Simulation summary

TaIr5 [C2/m] | DFT-HSE06 | density of states within about 0.4 eV of the Fermi level 0.597 states/eV per atom
LaCePt8 [P4/mmm], 1 + 1 superlattice | optPBE-vdW | reflectance at 589 nm 58.65 % | extinction coefficient at 589 nm 3.691 | refractive index at 193 nm 1.270 | extinction coefficient at 193 nm 1.913